First-principles data

hydroxylated alpha-Al₂O₃ (0001) carrying 15.3 × 10¹⁴ bridging OH/cm², band of the Al-O stretch of OH bonded to two Al and Hf (mixed with the motion of the slab's own bonds; bend of OH bonded to two Al; the lower in wavenumber of 2 such; one mode per cell) at the reacting site after the step O-H* + O-HfCl3* → (O)2HfCl2* + HCl (earlier: HfCl4 binds at O-H and loses Cl as HCl), 1.4 nm² cell; rev-vdW-DF2 (remark: not checked against measurements; the product may have lower forms; less sure, as it couples to atoms that were held); infrared intensity (per cell, field normal to the surface): 32 km/mol
gas-phase reaction Ir(guan)3 → Ir(guan)2 + guan, guan: N,N'-diisopropyl-2-dimethylamidoguanidinato; a collision-limit estimate on PBE0-D3(BJ) (remark: not checked against measurements); log10 of an upper bound on the high-pressure rate constant in s⁻¹ (200 °C): -6.1; log10 of an upper bound on the high-pressure rate constant in s⁻¹ (300 °C): -0.9; log10 of an upper bound on the high-pressure rate constant in s⁻¹ (400 °C): 2.7